Simulation summary

LAK gives FeS8Ti4 in C2/m (at 10 GPa) a density of states within about 0.4 eV of the Fermi level of 0.387 states/eV per atom. PBE predicts that Hg2SSn2Te3 in Pmmm has a calculated band gap of 0.00 eV. PBE predicts that Pb2S3Sn2Te in Pmmm has a lattice constant a of 4.291 Å, a lattice constant b of 6.095 Å, a lattice constant c of 8.606 Å, a density of 6.460 g/cm³ and a mean distance to the nearest neighbour of 2.987 Å. revPBE gives GeO6SnZn2 in R3 (remark: doubtful: it includes the strain energy of another functional's geometry) an energy of formation of -1.33 eV/atom.